DFT results

crystal, space group, functional, remark, result
Y₈CoGa₃, P6₃mc, DFT (r2SCAN), -, first-neighbor distance r(Y–Co) 2.70 Å; first-neighbor distance r(Y–Ga) 2.94 Å
MgTi₂Ni₃, P4/mmm, DFT (r2SCAN), "metallic, and in good metals electrons carry most of the heat", bulk modulus divided by modulus of rigidity 2.32; vl 5.66 km/s; transverse wave speed cT 2.96 km/s; Debye velocity 3.31 km/s; Debye temperature θD 410 K; κ_min 1.1 W/(m K)
CaCu₃In₂, Cmcm, DFT (r2SCAN), -, number of 3d electrons per copper atom in filled states 9.8; mean energy of the filled copper 3d states measured from the Fermi level -3.05 eV; number of 5s electrons per indium atom in filled states 1.3; mean energy of the filled indium 5s states measured from the Fermi level -5.80 eV; number of 5p electrons per indium atom in filled states 2.7; mean energy of the filled indium 5p states measured from the Fermi level -2.92 eV
Ba₃Nb₂S₇, I4/mmm, r²SCAN+rVV10, -, imaginary dielectric function ε2 (interband only) at 3 eV 9.8; imaginary dielectric function ε2 (interband only) at 5 eV 4.7